1. In1 O3 Sc1(100) slab [C2/m, no. 12], slab thickness = 23.0 Å: MACE-MPA-0 (machine-learned potential) E_surf 0.88 J m⁻²
2. Al1 B1 N2(112̄0) slab [R3m, no. 160], slab thickness = 5.7 Å: PET-OMAD-S (machine-learned potential) E_surf 0.92 J m⁻²
3. B2 HfOs(110) slab, slab thickness = 9.1 Å: PBE (remark: doubtful: it includes the strain energy of another functional's geometry) E_surf 2.55 J m⁻²
4. GeSi2N4 [P21/m], (010) surface, 7.4 Å film: PBE+D3(BJ) (remark: doubtful: it includes the strain energy of another functional's geometry) E_surf 2.73 J m⁻²
5. Sb1 Sn1(100) slab [P4/mmm, no. 123], slab thickness = 18.6 Å: PET-MAD-S 1.6 (machine-learned potential) E_surf 0.28 J m⁻²
6. Cu2 Zn1(100) slab [I4/mmm, no. 139], slab thickness = 3.9 Å: PBE (remark: doubtful: it includes the strain energy of another functional's geometry) E_surf 1.36 J m⁻²
7. C2 Hf1 Nb1(110) slab [P4/mmm, no. 123], slab thickness = 9.1 Å: RPBE (remark: doubtful: it includes the strain energy of another functional's geometry) E_surf 1.25 J m⁻²
8. Hg(001) slab [Im3̄m, no. 229], slab thickness = 7.6 Å: r²SCAN+D3(BJ) (remark: doubtful: it includes the strain energy of another functional's geometry) E_surf 0.42 J m⁻²
9. B1 Fe1(001) slab [Pnma, no. 62], slab thickness = 9.9 Å: LDA (VWN) (remark: doubtful: it includes the strain energy of another functional's geometry) E_surf 3.73 J m⁻²
10. rutile-type SiO₂(101) slab, slab thickness = 11.3 Å: SevenNet-0 (machine-learned potential) E_surf 1.76 J m⁻² [expt.: SiO2 (phase not stated): mean surface energy = 0.3 J/m²]
11. Fe2 Ni3(100) slab [C2/m, no. 12], slab thickness = 7.1 Å: PBEsol E_surf 2.72 J m⁻²
12. Co1 Rh1(112̄0) slab [P6̄m2, no. 187], slab thickness = 7.9 Å: LDA (remark: doubtful: it includes the strain energy of another functional's geometry) E_surf 2.94 J m⁻²